With r2SCAN+D3(BJ), we obtain for gallium chloride (GaCl) (space group Cmcm, orthorhombic) (under uniaxial strain of -0.8% in the [001] direction) (remark: doubtful: it relaxed to a cell whose proportions differ from the given one's by over 8%) a volume of 25.2 Å³/atom.